{"compound": "polar orthorhombic (Pca21) HfO2 with Sc on 12.5% of the cation sites and compensating vacancies on 3.12% of the O sites", "system": "(111) film at +2% biaxial strain, one quasi-random Hf28Sc4O62 cell, uniform polarization reversal through the tetragonal structure", "method": "HSE06 on r2SCAN+rVV10 geometries", "remark": "the tetragonal structure is distorted", "calculated E_gap (at the transition state) [eV]": 5.7}